| Crystal | Symmetry | Method | Result |
|---|---|---|---|
| MnNiCl4 | P4/nbm, No. 125 | DFT (PBEsol) | D(E) averaged from about 0.4 eV below to about 0.4 eV above E_F 0.526 states/eV per atom; near-E_F spin polarization 99.02 % |
| Hf4AlN3 | P63/mmc, No. 194 | optB88-vdW | D(E) averaged from about 0.4 eV below to about 0.4 eV above E_F 0.226 states/eV per atom |